Simulation summary

Formula & Case & Theory & Remark & Result \\
\hline
the gas-phase abstraction SiH(CH3)3 + NH2 → SiH(CH2)(CH3)2 + NH3 & - & transition-state theory with Eckart tunneling on PBE0-D3(BJ)//ωB97X-D3(BJ) & - & log₁₀ of the second-order rate constant (cm³ molecule⁻¹ s⁻¹) in the infinite-pressure limit at 100 °C -14.8; log₁₀ of the second-order rate constant (cm³ molecule⁻¹ s⁻¹) in the infinite-pressure limit at 200 °C -14.5; log₁₀ of the second-order rate constant (cm³ molecule⁻¹ s⁻¹) in the infinite-pressure limit at 300 °C -14.2; log₁₀ of the second-order rate constant (cm³ molecule⁻¹ s⁻¹) in the infinite-pressure limit at 400 °C -14.0 \\
InCp + CH3OH → In(CH3O) + CpH (gas phase) & - & transition-state theory with Eckart tunneling on PW6B95-D3(BJ)//ωB97X-D3(BJ) & the same calculation in ωB97M-V missed its lab check on rates & log₁₀ of the second-order rate constant (cm³ molecule⁻¹ s⁻¹) in the infinite-pressure limit at 100 °C -23.1; log₁₀ of the second-order rate constant (cm³ molecule⁻¹ s⁻¹) in the infinite-pressure limit at 200 °C -21.1; log₁₀ of the second-order rate constant (cm³ molecule⁻¹ s⁻¹) in the infinite-pressure limit at 300 °C -19.7; log₁₀ of the second-order rate constant (cm³ molecule⁻¹ s⁻¹) in the infinite-pressure limit at 400 °C -18.7 \\
reaction of Nb(CH3)3Cl2 with Si2H6 to form Nb(SiH3)(CH3)2Cl2 and SiH3CH3 in the gas phase & - & transition-state theory with Eckart tunneling on PBE0-D3(BJ)//ωB97X-D3(BJ) & not checked against measurements & log₁₀ of the second-order rate constant (cm³ molecule⁻¹ s⁻¹) in the infinite-pressure limit at 100 °C -32.8; log₁₀ of the second-order rate constant (cm³ molecule⁻¹ s⁻¹) in the infinite-pressure limit at 200 °C -29.3; log₁₀ of the second-order rate constant (cm³ molecule⁻¹ s⁻¹) in the infinite-pressure limit at 300 °C -27.0; log₁₀ of the second-order rate constant (cm³ molecule⁻¹ s⁻¹) in the infinite-pressure limit at 400 °C -25.3 \\
gas-phase oxidative addition NbCp(CO)3 + SiH2Cl2 → Nb(SiH2Cl)CpCl(CO)3 & - & transition-state theory with Eckart tunneling on r²SCAN-D4//ωB97X-D3(BJ) & the same calculation in ωB97M-V missed its lab check on rates; part of the path wasn't followed, so the barrier may be higher; overstated, as the saddle lies below the reactants; may be far slower at low pressure & log₁₀ of the second-order rate constant (cm³ molecule⁻¹ s⁻¹) in the infinite-pressure limit at 100 °C -13.0; log₁₀ of the second-order rate constant (cm³ molecule⁻¹ s⁻¹) in the infinite-pressure limit at 200 °C -13.6; log₁₀ of the second-order rate constant (cm³ molecule⁻¹ s⁻¹) in the infinite-pressure limit at 300 °C -14.0; log₁₀ of the second-order rate constant (cm³ molecule⁻¹ s⁻¹) in the infinite-pressure limit at 400 °C -14.2 \\
vapor-phase ligand metathesis of AlH2Cl with SiH4 giving AlH3 and SiH3Cl & - & transition-state theory with Eckart tunneling on CCSD(T)//ωB97X-D3(BJ) & not checked against measurements & log₁₀ of the second-order rate constant (cm³ molecule⁻¹ s⁻¹) in the infinite-pressure limit at 100 °C -24.8; log₁₀ of the second-order rate constant (cm³ molecule⁻¹ s⁻¹) in the infinite-pressure limit at 200 °C -22.2; log₁₀ of the second-order rate constant (cm³ molecule⁻¹ s⁻¹) in the infinite-pressure limit at 300 °C -20.5; log₁₀ of the second-order rate constant (cm³ molecule⁻¹ s⁻¹) in the infinite-pressure limit at 400 °C -19.2 \\
the gas-phase ligand exchange Si(OCH3)4 + Zn(C2H5)2 → Si(CH2CH3)(OCH3)3 + Zn(C2H5)(CH3O) & - & transition-state theory with Eckart tunneling on r²SCAN-D4//ωB97X-D3(BJ) & not checked against measurements & log₁₀ of the second-order rate constant (cm³ molecule⁻¹ s⁻¹) in the infinite-pressure limit at 100 °C -27.5; log₁₀ of the second-order rate constant (cm³ molecule⁻¹ s⁻¹) in the infinite-pressure limit at 200 °C -25.2; log₁₀ of the second-order rate constant (cm³ molecule⁻¹ s⁻¹) in the infinite-pressure limit at 300 °C -23.7; log₁₀ of the second-order rate constant (cm³ molecule⁻¹ s⁻¹) in the infinite-pressure limit at 400 °C -22.6 \\
gas-phase protolysis Ti(N(CH3)2)2Cl2 + HCl → Ti(N(CH3)2)Cl3 + HN(CH3)2 & - & transition-state theory with Eckart tunneling on PW6B95-D3(BJ)//ωB97X-D3(BJ) & the same calculation in ωB97M-V missed its lab check on rates; overstated, as the saddle lies below the reactants & log₁₀ of the second-order rate constant (cm³ molecule⁻¹ s⁻¹) in the infinite-pressure limit at 100 °C -12.7; log₁₀ of the second-order rate constant (cm³ molecule⁻¹ s⁻¹) in the infinite-pressure limit at 200 °C -12.8; log₁₀ of the second-order rate constant (cm³ molecule⁻¹ s⁻¹) in the infinite-pressure limit at 300 °C -12.9; log₁₀ of the second-order rate constant (cm³ molecule⁻¹ s⁻¹) in the infinite-pressure limit at 400 °C -13.0 \\
protonolysis reaction ReF6(g) + HI(g) → ReF5I(g) + HF(g) & - & transition-state theory with Eckart tunneling on CCSD(T)//ωB97X-D3(BJ) & the same calculation in ωB97M-V missed its lab check on rates; strong spin-orbit coupling is left out; its basis overbinds saddles with such heavy atoms, so the barrier is probably too low & log₁₀ of the second-order rate constant (cm³ molecule⁻¹ s⁻¹) in the infinite-pressure limit at 100 °C -28.4; log₁₀ of the second-order rate constant (cm³ molecule⁻¹ s⁻¹) in the infinite-pressure limit at 200 °C -25.2; log₁₀ of the second-order rate constant (cm³ molecule⁻¹ s⁻¹) in the infinite-pressure limit at 300 °C -23.1; log₁₀ of the second-order rate constant (cm³ molecule⁻¹ s⁻¹) in the infinite-pressure limit at 400 °C -21.6 \\
protonolysis reaction MoCl3F2(g) + HF(g) → MoCl2F3(g) + HCl(g) & - & transition-state theory with Eckart tunneling on ωB97M-V//ωB97X-D3(BJ) & this method missed its lab check on rates; overstated, as the saddle lies below the reactants & log₁₀ of the second-order rate constant (cm³ molecule⁻¹ s⁻¹) in the infinite-pressure limit at 100 °C -12.6; log₁₀ of the second-order rate constant (cm³ molecule⁻¹ s⁻¹) in the infinite-pressure limit at 200 °C -12.7; log₁₀ of the second-order rate constant (cm³ molecule⁻¹ s⁻¹) in the infinite-pressure limit at 300 °C -12.8; log₁₀ of the second-order rate constant (cm³ molecule⁻¹ s⁻¹) in the infinite-pressure limit at 400 °C -12.8 \\
the gas-phase protolysis SiH3N(CH3)2 + HBr → SiH2BrN(CH3)2 + H2 & - & transition-state theory with Eckart tunneling on ωB97M-V//ωB97X-D3(BJ) & this method missed its lab check on rates & log₁₀ of the second-order rate constant (cm³ molecule⁻¹ s⁻¹) in the infinite-pressure limit at 100 °C -28.4; log₁₀ of the second-order rate constant (cm³ molecule⁻¹ s⁻¹) in the infinite-pressure limit at 200 °C -25.3; log₁₀ of the second-order rate constant (cm³ molecule⁻¹ s⁻¹) in the infinite-pressure limit at 300 °C -23.2; log₁₀ of the second-order rate constant (cm³ molecule⁻¹ s⁻¹) in the infinite-pressure limit at 400 °C -21.7 \\
vapor-phase ligand metathesis of Ti(CH3)Cl3 with SiH2Cl2 giving TiHCl3 and SiHCl2CH3 & - & transition-state theory with Eckart tunneling on ωB97M-V//ωB97X-D3(BJ) & not checked against measurements & log₁₀ of the second-order rate constant (cm³ molecule⁻¹ s⁻¹) in the infinite-pressure limit at 100 °C -32.3; log₁₀ of the second-order rate constant (cm³ molecule⁻¹ s⁻¹) in the infinite-pressure limit at 200 °C -28.8; log₁₀ of the second-order rate constant (cm³ molecule⁻¹ s⁻¹) in the infinite-pressure limit at 300 °C -26.6; log₁₀ of the second-order rate constant (cm³ molecule⁻¹ s⁻¹) in the infinite-pressure limit at 400 °C -25.0 \\
the gas-phase ligand exchange MoI4 + SiH3N(CH3)2 → Mo(N(CH3)2)I3 + SiH3I & - & transition-state theory with Eckart tunneling on r²SCAN-D4//ωB97X-D3(BJ) & not checked against measurements & log₁₀ of the second-order rate constant (cm³ molecule⁻¹ s⁻¹) in the infinite-pressure limit at 100 °C -21.7; log₁₀ of the second-order rate constant (cm³ molecule⁻¹ s⁻¹) in the infinite-pressure limit at 200 °C -20.5; log₁₀ of the second-order rate constant (cm³ molecule⁻¹ s⁻¹) in the infinite-pressure limit at 300 °C -19.6; log₁₀ of the second-order rate constant (cm³ molecule⁻¹ s⁻¹) in the infinite-pressure limit at 400 °C -19.0 \\
abstraction reaction B(CH3)3 + O → B(CH2)(CH3)2 + OH in the gas phase & - & transition-state theory with Eckart tunneling on r²SCAN-D4//ωB97X-D3(BJ) & - & log₁₀ of the second-order rate constant (cm³ molecule⁻¹ s⁻¹) in the infinite-pressure limit at 100 °C -9.3; log₁₀ of the second-order rate constant (cm³ molecule⁻¹ s⁻¹) in the infinite-pressure limit at 200 °C -9.5; log₁₀ of the second-order rate constant (cm³ molecule⁻¹ s⁻¹) in the infinite-pressure limit at 300 °C -9.7; log₁₀ of the second-order rate constant (cm³ molecule⁻¹ s⁻¹) in the infinite-pressure limit at 400 °C -9.8 \\
the gas-phase ligand exchange GaHF2 + SiH4 → GaH2F + SiH3F & - & transition-state theory with Eckart tunneling on r²SCAN-D4//ωB97X-D3(BJ) & not checked against measurements & log₁₀ of the second-order rate constant (cm³ molecule⁻¹ s⁻¹) in the infinite-pressure limit at 100 °C -15.3; log₁₀ of the second-order rate constant (cm³ molecule⁻¹ s⁻¹) in the infinite-pressure limit at 200 °C -14.8; log₁₀ of the second-order rate constant (cm³ molecule⁻¹ s⁻¹) in the infinite-pressure limit at 300 °C -14.4; log₁₀ of the second-order rate constant (cm³ molecule⁻¹ s⁻¹) in the infinite-pressure limit at 400 °C -14.1 \\
protonolysis reaction MoO2(OH)Cl(g) + H2O(g) → MoO2(OH)2(g) + HCl(g) & - & transition-state theory with Eckart tunneling on CCSD(T)//ωB97X-D3(BJ) & the same calculation in ωB97M-V missed its lab check on rates; its basis overbinds saddles with such heavy atoms, so the barrier is probably too low & log₁₀ of the second-order rate constant (cm³ molecule⁻¹ s⁻¹) in the infinite-pressure limit at 100 °C -20.4; log₁₀ of the second-order rate constant (cm³ molecule⁻¹ s⁻¹) in the infinite-pressure limit at 200 °C -19.0; log₁₀ of the second-order rate constant (cm³ molecule⁻¹ s⁻¹) in the infinite-pressure limit at 300 °C -18.1; log₁₀ of the second-order rate constant (cm³ molecule⁻¹ s⁻¹) in the infinite-pressure limit at 400 °C -17.4 \\
gas-phase addition Mo((CH3)3CN)2Cl2 + H2 → MoH((CH3)3CNH)((CH3)3CN)Cl2 & - & transition-state theory with Eckart tunneling on r²SCAN-D4//ωB97X-D3(BJ) & not checked against measurements; may be far slower at low pressure & log₁₀ of the second-order rate constant (cm³ molecule⁻¹ s⁻¹) in the infinite-pressure limit at 100 °C -30.9; log₁₀ of the second-order rate constant (cm³ molecule⁻¹ s⁻¹) in the infinite-pressure limit at 200 °C -27.1; log₁₀ of the second-order rate constant (cm³ molecule⁻¹ s⁻¹) in the infinite-pressure limit at 300 °C -24.6; log₁₀ of the second-order rate constant (cm³ molecule⁻¹ s⁻¹) in the infinite-pressure limit at 400 °C -22.7 \\
gas-phase HF activation by PtCl2(CO) through oxidative addition to yield PtHCl2F(CO) & - & transition-state theory with Eckart tunneling on r²SCAN-D4//ωB97X-D3(BJ) & the same calculation in ωB97M-V missed its lab check on rates; may be far slower at low pressure & log₁₀ of the second-order rate constant (cm³ molecule⁻¹ s⁻¹) in the infinite-pressure limit at 100 °C -24.7; log₁₀ of the second-order rate constant (cm³ molecule⁻¹ s⁻¹) in the infinite-pressure limit at 200 °C -22.2; log₁₀ of the second-order rate constant (cm³ molecule⁻¹ s⁻¹) in the infinite-pressure limit at 300 °C -20.6; log₁₀ of the second-order rate constant (cm³ molecule⁻¹ s⁻¹) in the infinite-pressure limit at 400 °C -19.4 \\
gas-phase abstraction Ta((CH3)3CN)(N(CH3)2)3 + CH3 → Ta((CH3)3CN)(CH3NCH2)(N(CH3)2)2 + CH4 & - & transition-state theory with Eckart tunneling on PW6B95-D3(BJ)//ωB97X-D3(BJ) & not checked against measurements & log₁₀ of the second-order rate constant (cm³ molecule⁻¹ s⁻¹) in the infinite-pressure limit at 100 °C -15.7; log₁₀ of the second-order rate constant (cm³ molecule⁻¹ s⁻¹) in the infinite-pressure limit at 200 °C -15.1; log₁₀ of the second-order rate constant (cm³ molecule⁻¹ s⁻¹) in the infinite-pressure limit at 300 °C -14.8; log₁₀ of the second-order rate constant (cm³ molecule⁻¹ s⁻¹) in the infinite-pressure limit at 400 °C -14.4 \\
gas-phase abstraction Rh(cod)Cp + F → Rh(cyclo[CH2CH2CHCHCH2CHCHCH])Cp + HF & cod: 1,5-cyclooctadiene & transition-state theory with Eckart tunneling on PBE0-D3(BJ)//ωB97X-D3(BJ) & not checked against measurements; in ωB97M-V at 300 °C it's limited by collisions, so only an upper bound; overstated, as the saddle lies below the reactants & log₁₀ of the second-order rate constant (cm³ molecule⁻¹ s⁻¹) in the infinite-pressure limit at 100 °C -9.3; log₁₀ of the second-order rate constant (cm³ molecule⁻¹ s⁻¹) in the infinite-pressure limit at 200 °C -9.2; log₁₀ of the second-order rate constant (cm³ molecule⁻¹ s⁻¹) in the infinite-pressure limit at 300 °C -9.2; log₁₀ of the second-order rate constant (cm³ molecule⁻¹ s⁻¹) in the infinite-pressure limit at 400 °C -9.2 \\
protonolysis reaction Sn(CH3)4(g) + CH3SH(g) → Sn(CH3S)(CH3)3(g) + CH4(g) & - & transition-state theory with Eckart tunneling on PBE0-D3(BJ)//ωB97X-D3(BJ) & the same calculation in ωB97M-V missed its lab check on rates & log₁₀ of the second-order rate constant (cm³ molecule⁻¹ s⁻¹) in the infinite-pressure limit at 100 °C -33.5; log₁₀ of the second-order rate constant (cm³ molecule⁻¹ s⁻¹) in the infinite-pressure limit at 200 °C -29.5; log₁₀ of the second-order rate constant (cm³ molecule⁻¹ s⁻¹) in the infinite-pressure limit at 300 °C -26.7; log₁₀ of the second-order rate constant (cm³ molecule⁻¹ s⁻¹) in the infinite-pressure limit at 400 °C -24.7 \\
protonolysis reaction MoOCl2I2(g) + HI(g) → MoOClI3(g) + HCl(g) & - & transition-state theory with Eckart tunneling on r²SCAN-D4//ωB97X-D3(BJ) & the same calculation in ωB97M-V missed its lab check on rates & log₁₀ of the second-order rate constant (cm³ molecule⁻¹ s⁻¹) in the infinite-pressure limit at 100 °C -19.1; log₁₀ of the second-order rate constant (cm³ molecule⁻¹ s⁻¹) in the infinite-pressure limit at 200 °C -18.1; log₁₀ of the second-order rate constant (cm³ molecule⁻¹ s⁻¹) in the infinite-pressure limit at 300 °C -17.3; log₁₀ of the second-order rate constant (cm³ molecule⁻¹ s⁻¹) in the infinite-pressure limit at 400 °C -16.8 \\
gas-phase oxidative addition Rh(MeCp) + CH4 → RhH(MeCp)(CH3) & - & transition-state theory with Eckart tunneling on r²SCAN-D4//ωB97X-D3(BJ) & the same calculation in ωB97M-V missed its lab check on rates; needs a change of spin, so may be far slower; may be far slower at low pressure & log10 of the high-pressure-limit rate constant (cm³ molecule⁻¹ s⁻¹) for the singlet pathway at 100 °C -10.7; log10 of the high-pressure-limit rate constant (cm³ molecule⁻¹ s⁻¹) for the singlet pathway at 200 °C -11.2; log10 of the high-pressure-limit rate constant (cm³ molecule⁻¹ s⁻¹) for the singlet pathway at 300 °C -11.6; log10 of the high-pressure-limit rate constant (cm³ molecule⁻¹ s⁻¹) for the singlet pathway at 400 °C -11.8 \\
gas-phase ligand exchange Co(EtCp)2 + AlH3 → CoH(EtCp) + AlH2(EtCp) & - & transition-state theory with Eckart tunneling on ωB97M-V//ωB97X-D3(BJ) & not checked against measurements; needs a change of spin, so may be far slower; another path, which needs no crossing of spins, may set the rate; overstated, as the saddle lies below the reactants & log₁₀(k_∞/cm³ molecule⁻¹ s⁻¹) at 100 °C for the quartet pathway -16.1; log₁₀(k_∞/cm³ molecule⁻¹ s⁻¹) at 200 °C for the quartet pathway -13.9; log₁₀(k_∞/cm³ molecule⁻¹ s⁻¹) at 300 °C for the quartet pathway -12.7; log₁₀(k_∞/cm³ molecule⁻¹ s⁻¹) at 400 °C for the quartet pathway -12.6 \\
gas-phase abstraction Rh(EtCp)(cod) + OH → Rh(cyclo[CH2CH2CHCHCH2CHCHCH])(EtCp) + H2O & cod: 1,5-cyclooctadiene & transition-state theory with Eckart tunneling on ωB97M-V//ωB97X-D3(BJ) & not checked against measurements & log₁₀ of the second-order rate constant (cm³ molecule⁻¹ s⁻¹) in the infinite-pressure limit at 100 °C -13.4; log₁₀ of the second-order rate constant (cm³ molecule⁻¹ s⁻¹) in the infinite-pressure limit at 200 °C -13.3; log₁₀ of the second-order rate constant (cm³ molecule⁻¹ s⁻¹) in the infinite-pressure limit at 300 °C -13.2; log₁₀ of the second-order rate constant (cm³ molecule⁻¹ s⁻¹) in the infinite-pressure limit at 400 °C -13.1 \\
vapor-phase conversion of IrH(PF3)4 and NH2 into Ir(PF3)4 and NH3 by an abstraction mechanism & - & transition-state theory with Eckart tunneling on PW6B95-D3(BJ)//ωB97X-D3(BJ) & not checked against measurements; overstated, as the saddle lies below the reactants; strong spin-orbit coupling is left out & log₁₀ of the second-order rate constant (cm³ molecule⁻¹ s⁻¹) in the infinite-pressure limit at 100 °C -12.5; log₁₀ of the second-order rate constant (cm³ molecule⁻¹ s⁻¹) in the infinite-pressure limit at 200 °C -12.7; log₁₀ of the second-order rate constant (cm³ molecule⁻¹ s⁻¹) in the infinite-pressure limit at 300 °C -12.7; log₁₀ of the second-order rate constant (cm³ molecule⁻¹ s⁻¹) in the infinite-pressure limit at 400 °C -12.8 \\
gas-phase Cl2 activation by MoCl4 through oxidative addition to yield MoCl6 & - & transition-state theory with Eckart tunneling on CCSD(T)//ωB97X-D3(BJ) & the same calculation in ωB97M-V missed its lab check on rates; needs a change of spin, so may be far slower; may be far slower at low pressure; a path in another spin may be far faster; its basis overbinds saddles with such heavy atoms, so the barrier is probably too low & log10 k (k in cm³ molecule⁻¹ s⁻¹, 100 °C, triplet path, high-pressure limit) -26.3; log10 k (k in cm³ molecule⁻¹ s⁻¹, 200 °C, triplet path, high-pressure limit) -23.6; log10 k (k in cm³ molecule⁻¹ s⁻¹, 300 °C, triplet path, high-pressure limit) -21.7; log10 k (k in cm³ molecule⁻¹ s⁻¹, 400 °C, triplet path, high-pressure limit) -20.4 \\
reaction of Co(tmeda)Cl2 with NH2 in the gas phase to form Co(CH3N(CH2)CH2CH2N(CH3)CH3)Cl2 + NH3 & tmeda: tetramethylethylenediamine & transition-state theory with Eckart tunneling on PW6B95-D3(BJ)//ωB97X-D3(BJ) & not checked against measurements & log₁₀ of the second-order rate constant (cm³ molecule⁻¹ s⁻¹) in the infinite-pressure limit at 100 °C -20.9; log₁₀ of the second-order rate constant (cm³ molecule⁻¹ s⁻¹) in the infinite-pressure limit at 200 °C -19.9; log₁₀ of the second-order rate constant (cm³ molecule⁻¹ s⁻¹) in the infinite-pressure limit at 300 °C -19.1; log₁₀ of the second-order rate constant (cm³ molecule⁻¹ s⁻¹) in the infinite-pressure limit at 400 °C -18.5 \\
protonolysis reaction Pt(CH3O)F5(g) + CH3OH(g) → Pt(CH3O)2F4(g) + HF(g) & - & transition-state theory with Eckart tunneling on PW6B95-D3(BJ)//ωB97X-D3(BJ) & the same calculation in ωB97M-V missed its lab check on rates; a species has a lower, rearranged form; one step's saddle wasn't found in DFT; overstated, as the saddle lies below the reactants; strong spin-orbit coupling is left out & log₁₀ of the second-order rate constant (cm³ molecule⁻¹ s⁻¹) in the infinite-pressure limit at 100 °C -14.1; log₁₀ of the second-order rate constant (cm³ molecule⁻¹ s⁻¹) in the infinite-pressure limit at 200 °C -14.1; log₁₀ of the second-order rate constant (cm³ molecule⁻¹ s⁻¹) in the infinite-pressure limit at 300 °C -14.0; log₁₀ of the second-order rate constant (cm³ molecule⁻¹ s⁻¹) in the infinite-pressure limit at 400 °C -13.9 \\
protonolysis reaction SiH2ClN(CH3)2(g) + HCl(g) → SiHCl2N(CH3)2(g) + H2(g) & - & transition-state theory with Eckart tunneling on PBE0-D3(BJ)//ωB97X-D3(BJ) & the same calculation in ωB97M-V missed its lab check on rates & log₁₀ of the second-order rate constant (cm³ molecule⁻¹ s⁻¹) in the infinite-pressure limit at 100 °C -29.3; log₁₀ of the second-order rate constant (cm³ molecule⁻¹ s⁻¹) in the infinite-pressure limit at 200 °C -25.8; log₁₀ of the second-order rate constant (cm³ molecule⁻¹ s⁻¹) in the infinite-pressure limit at 300 °C -23.5; log₁₀ of the second-order rate constant (cm³ molecule⁻¹ s⁻¹) in the infinite-pressure limit at 400 °C -21.9 \\
gas-phase protolysis TiCpCl3 + HCl → TiCl4 + CpH & - & transition-state theory with Eckart tunneling on PBE0-D3(BJ)//ωB97X-D3(BJ) & the same calculation in ωB97M-V missed its lab check on rates & log₁₀ of the second-order rate constant (cm³ molecule⁻¹ s⁻¹) in the infinite-pressure limit at 100 °C -32.3; log₁₀ of the second-order rate constant (cm³ molecule⁻¹ s⁻¹) in the infinite-pressure limit at 200 °C -28.4; log₁₀ of the second-order rate constant (cm³ molecule⁻¹ s⁻¹) in the infinite-pressure limit at 300 °C -25.9; log₁₀ of the second-order rate constant (cm³ molecule⁻¹ s⁻¹) in the infinite-pressure limit at 400 °C -24.0 \\
the gas-phase protolysis SiH2Cl2 + HBr → SiH2BrCl + HCl & - & transition-state theory with Eckart tunneling on CCSD(T)//ωB97X-D3(BJ) & the same calculation in ωB97M-V missed its lab check on rates; its basis overbinds saddles with such heavy atoms, so the barrier is probably too low & log₁₀ of the second-order rate constant (cm³ molecule⁻¹ s⁻¹) in the infinite-pressure limit at 100 °C -34.5; log₁₀ of the second-order rate constant (cm³ molecule⁻¹ s⁻¹) in the infinite-pressure limit at 200 °C -29.9; log₁₀ of the second-order rate constant (cm³ molecule⁻¹ s⁻¹) in the infinite-pressure limit at 300 °C -26.9; log₁₀ of the second-order rate constant (cm³ molecule⁻¹ s⁻¹) in the infinite-pressure limit at 400 °C -24.7 \\
gas-phase CH3OH activation by Pt(CH3)2(CO)2 through oxidative addition to yield PtH(CH3O)(CH3)2(CO)2 & - & transition-state theory with Eckart tunneling on r²SCAN-D4//ωB97X-D3(BJ) & the same calculation in ωB97M-V missed its lab check on rates; may be far slower at low pressure & log₁₀ of the second-order rate constant (cm³ molecule⁻¹ s⁻¹) in the infinite-pressure limit at 100 °C -48.6; log₁₀ of the second-order rate constant (cm³ molecule⁻¹ s⁻¹) in the infinite-pressure limit at 200 °C -41.5; log₁₀ of the second-order rate constant (cm³ molecule⁻¹ s⁻¹) in the infinite-pressure limit at 300 °C -36.8; log₁₀ of the second-order rate constant (cm³ molecule⁻¹ s⁻¹) in the infinite-pressure limit at 400 °C -33.5 \\